Simulation summary

Compound & Theory & Remark & Result \\
\hline
Co (0001)/KCl (110) interface & r2SCAN+rVV10 with HSE06 band edges & - & Schottky barrier height for electrons 2.48 eV \\
I4/mmm NbPd3(112) on F-43m BAs(110) & r2SCAN+rVV10 with HSE06 band edges & this method failed a lab check: a barrier's change between two metals on one substrate & Schottky barrier height for electrons 1.24 eV; Schottky barrier height for holes 0.517 eV \\
P-3m1 SrMg2As2(0001) on R-3m YOF(0001) & r2SCAN+rVV10 with HSE06 band edges & - & VBM of the film relative to the substrate 4.56 eV; CBM of the film relative to the substrate -0.241 eV \\
NbSb₂ (201̄) grown on Gd₂O₃ (110) & r2SCAN+rVV10 & - & shortest film–substrate distance 2.08 Å; interface dipole potential 2.00 eV \\